CsCd2ScBr8 (space group C2/m) by r²SCAN+rVV10 -> V/N 33.7 A^3/atom